Compound	System	Theory	Remark	Result
clean W(110) surface	MoCl5 adsorbed on a full inhibitor layer of aniline (bound by aniline → C6H6N* + ½ H2; 2.0 per nm²), less one molecule per cell,, 1.48 nm² periodic slab, gas held at 10 Pa	transition-state theory on r2SCAN+rVV10	not checked against measurements; with estimated vibrations	log₁₀ of the equilibrium fractional surface coverage of the undissociated molecule at 400 °C, reactions excluded 0.0
amorphous Al2O3 with 7.2 OH per 100 Å² of surface	tricarbonyl(trimethylenemethane)ruthenium adsorbed on a full inhibitor layer of acetic acid (bound by AcOH + OH* → C2H3O2* + H2O; 5.4 per nm²), less one molecule per cell,, 1.11 nm² periodic slab, gas held at 10 Pa	transition-state theory on ωB97M-V//r2SCAN+rVV10	not checked against measurements; one patch of a glass that a learned potential made; the reference layer relaxed to a lower form; the slab has a lower form; with estimated vibrations	log₁₀ of the equilibrium fractional surface coverage of the undissociated molecule at 250 °C, reactions excluded -8.3